formula	symmetry	case	functional	remark	result
Au6Ag2Ge	Cmmm	-	r2SCAN	-	lattice parameter a 7.994 Å; lattice parameter b 14.19 Å; cell length c 2.841 Å; mass per unit volume 15.15 g/cm3; average nearest-neighbor distance ⟨dNN⟩ 2.741 Å; minimum distance between any two atoms 2.698 Å
V2NbMoTe8	Pmm2, No. 25	Mn substituting for vanadium (site 1 of 2), sublattice concentration 1/4	r2SCAN+rVV10	-	lattice parameter a 3.660 Å; lattice parameter b 13.59 Å; cell length c 6.329 Å; mean dopant-site bond length (CN = 6) 2.709 Å; volume change per atom 0.260 %
NbIr2	I41/amd	-	r2SCAN	-	lattice parameter a 3.900 Å; cell length c 24.11 Å; mass per unit volume 17.29 g/cm3; average nearest-neighbor distance ⟨dNN⟩ 2.724 Å; minimum distance between any two atoms 2.706 Å
MgAg4Al2	R-3m, No. 166	In substituting for Mg, sublattice concentration 1/4	r2SCAN	-	lattice parameter a 4.500 Å; cell length c 21.51 Å; mean dopant-site bond length (CN = 14) 3.002 Å; volume change per atom 1.806 %
Ca2Pt3NiSi4	P-4m2, No. 115	-	r2SCAN	-	lattice parameter a 4.131 Å; cell length c 9.895 Å
CaRhIrSn2	P4/nmm, No. 129	-	r2SCAN	-	lattice parameter a 4.462 Å; cell length c 10.81 Å; mass per unit volume 8.834 g/cm3; average nearest-neighbor distance ⟨dNN⟩ 2.773 Å; minimum distance between any two atoms 2.593 Å
Fe3Co3Pd	I4mm, No. 107	-	PBEsol	-	lattice parameter a 2.767 Å; cell length c 21.04 Å; mass per unit volume 9.293 g/cm3; average nearest-neighbor distance ⟨dNN⟩ 2.415 Å; mean interatomic distance between palladium and its 14 nearest neighbouring atoms 2.737 Å
ScCo4Al8	Immm, No. 71	Pb substituting for Al (next to 5 Al, 4 Co and 1 Sc), sublattice concentration 1/16	r2SCAN	-	lattice parameter a 5.085 Å; lattice parameter b 8.414 Å; cell length c 8.476 Å; mean dopant-site bond length (CN = 10) 2.762 Å; volume change per atom 2.782 %
MoN	P6_3/mmc, No. 194	Rh substituting for Mo (site 1 of 2), sublattice concentration 1/16	r2SCAN	-	lattice parameter a 2.851 Å; cell length c 11.42 Å; mean dopant-site bond length (CN = 6) 2.306 Å; volume change per atom 0.479 %
CaAuAl	P4/nmm	Pb substituting for Al, 1 in 8	r2SCAN	-	lattice parameter a 4.363 Å; cell length c 7.143 Å; mean dopant-site bond length (CN = 4) 2.818 Å; volume change per atom 2.580 %
Cu2Ti3CrS8	R-3m, No. 166	-	r2SCAN	not the ground state	lattice parameter a 7.007 Å; cell length c 17.42 Å
Hf2Pt2GaBi	-	(110) surface slab, ca. 9 Å thick	PBEsol	-	lattice parameter a 7.686 Å; lattice parameter b 7.686 Å; average nearest-neighbor distance ⟨dNN⟩ 2.618 Å; out-of-plane distance between the outermost atoms 7.436 Å